DFT results

Formula	System	Theory	Remark	Energy relative to the polar orthorhombic Pca2_1 film [meV per formula unit]
monoclinic (P21/c) ZrO2 with Ce on 12.5% of the cation sites	clamped to the polar phase's (001) plane at -2% biaxial strain, in its own lowest orientation, one quasi-random Zr28Ce4O64 cell	PBEsol	not checked against measurements; the monoclinic phase is strongly distorted	-16.3
Nd:HfO2 in the antipolar Pbca phase, 6.25 cation% Nd, with compensating V_O on 1.56% of O sites	on a (111) polar-phase template at 0% epitaxial strain, in its own energetically favored orientation, one Hf30Nd2O63 quasirandom configuration	PBEsol	not checked against measurements	-10.3